Computed values

| crystal | case | theory | Bader charge of the reacting Mo atom at the transition state [e] | Bader charge of the reacting W atom at the transition state [e] | Bader charge of the reacting F atom at the transition state [e] |
|---|---|---|---|---|---|
| clean Mo(110) | reaction WF5* → WF4* + F* (further dissociation; following WF6 → WF5* + F*; the grafted W is bonded to four Mo of the surface), surface supercell of 1.12 nm² | r2SCAN+rVV10 | 0.03 | 1.85 | -0.71 |